Formula; System; Method; Remark; Result
c-boron nitride; N_B center, charge -1, spin 1/2, about Cs symmetry, nucleus: N with 2 N at 1.43 Å, part of the defect, 1.9 Å from the atom with the most spin; DD-PBE0 on HSE06 geometries; -; "¹⁴N Fermi contact hyperfine constant 293 MHz; dipolar hyperfine coupling T of ¹⁴N (A∥ = A_iso + 2T) 18.6 MHz; CQ(¹⁴N) -8.70 MHz; atomic spin population (Voronoi partitioning) 0.404 electrons"
SiH₃SiHSiH₃ on Si-terminated C54 TiSi₂(111) with preadsorbed C₆H₆ (1.7 nm⁻²); slab cell with a surface area of 1.82 nm²; r²SCAN+rVV10//rev-vdW-DF2; "the same calculation in rev-vdW-DF2 missed its lab check on clean surfaces; an adsorbate has partly split; the clean surface's cell may differ in width"; adsorption energy difference from the bare surface (positive if weaker) -0.04 eV